RPA@r2SCAN predicts that Al3 Cu1 Ni2 in P-3m1 has a formation energy per atom of -0.49 eV atom⁻¹. DFT-r2SCAN predicts that As2 Cs1 Sb2 Sr1 in Pm has a density of electronic states g(E) within roughly 0.2 eV on either side of the Fermi level of 0.337 states/eV per atom. DFT-r2SCAN gives K1 La1 O2 in P6₃/mmc a static k value of 17.4. PET-OMat-S (machine-learned potential) predicts that B4 Mo1 V1 in Immm has a lowest optical phonon frequency at Γ (imaginary shown as negative) of -142.4 cm-1. DFT-PBEsol predicts that Ga1 P1 Sc2 in Cmcm (+1% (001) biaxial strain, out-of-plane dimension fixed) has a lowest optical phonon frequency at Γ (imaginary shown as negative) of 78.01 cm-1. PET-MAD-S 1.6 (machine-learned potential) gives Ca1 O6 Sr5 in C2/m an average volume per atom of 16.7 Å^3/atom. DFT (LDA) gives Pd1 Rh1 Y2 in P4/mmm a formation energy per atom of -0.87 eV atom⁻¹. HISS gives Ba1 O6 Se2 Sr1 in R-3 an effective mass of electrons of 2.23 m_0. rev-vdW-DF2 gives Co1 La1 Si1 in I4₁md (using the LaPdSi cell parameters) a density of electronic states g(E) within roughly 0.2 eV on either side of the Fermi level of 1.184 states/eV per atom. DFT-PBEsol predicts that As1 Ca4 O1 Sb1 in I4mm (ε_biax = +0.8% in the (100) plane) has an average volume per atom of 24.1 Å^3/atom. DFT-r2SCAN predicts that Ge4 Mg2 S1 Se3 Te2 in Cm (remark: doubtful) has a directionally averaged hole effective mass (harmonic mean) of 1.004 m_0. DFT-PBEsol predicts that K4 P2 Pt1 S8 in P-1 (remark: without LO-TO splitting) has a top zone-centre optical mode of 590 cm-1. r2SCAN+rVV10 predicts that LaCo2Ga2 in I4/mmm has a computed band gap E_g of 0.00 eV. DFT-HSE06 gives As1 B5 Bi1 P2 Sb1 in P1 (remark: doubtful: it includes the strain energy of another functional's geometry) an enthalpy of mixing ΔH_mix from the C2 end members B₅P₂AsSb₂ and B₅P₂AsBi₂ of 0.597 meV atom⁻¹. DFT-HSE06 gives Ni1 Si2 in Fm-3m (ε_biax = -0.75% in the (110) plane) (remark: without LO-TO splitting) a top zone-centre optical mode of 345 cm-1. DFT-r2SCAN predicts that ordered AlP₀.₅As₀.₅ in P-4m2 (ε_biax = -1% in the (110) plane) has an average volume per atom of 21.4 Å^3/atom.